Calculated properties

| Formula | Symmetry | Method | Remark | Enthalpy of mixing ΔH_mix from the R3m end members ZrSHCl and ZrSeHCl [meV per atom] |
|---|---|---|---|---|
| Zr3SeS2H3Cl3 | Cm | r2SCAN | doubtful: it includes the strain energy of another functional's geometry | -0.040 |